FrCrN2 [Fd-3m], Mn substituting for Cr, 1 in 8 | r2SCAN+rVV10 | energy of substitution 0.80 eV
Cd3MgTe4 [Pm-3m, No. 221] | TM | theoretical VBM–CBM gap 0.00 eV
Ba3O9TiZr2 [P-3m1, No. 164], Ba-site Gd (site 2 of 2), substituted fraction x = 1/9 | DFT-PBEsol | unit cell dimension a 5.807 angstrom | lattice parameter c 7.114 angstrom | relative variation of the volume per atom -0.314 %
Al6Cu [R-3, No. 148] | DFT-PBEsol | spectral reflectance at 589 nm 83.52 % | refractive index n (λ = 589 nm) 2.187 | Im(ñ) at 589 nm 6.551 | refractive index n (λ = 193 nm) 0.290 | Im(ñ) at 193 nm 2.239
MgHgS2 [Pna21], (010) surface, 12.2 Å film | DFT-HSE06 | surface energy σ 0.35 J/m^2
CoGeSi [F-43m, No. 216] | DFT-PBEsol | bulk modulus 154 GPa
Au4Si, (110) slab, thickness ≈ 8 Å, Cd substituted for the outermost Au | DFT-r2SCAN | mean density of states in a window of roughly ±0.2 eV centred on E_F 0.420 states/eV per atom
NbPtGe [P-6m2], (11-20) surface, 6.5 Å film | DFT-r2SCAN | mean density of states in a window of roughly ±0.2 eV centred on E_F 0.778 states/eV per atom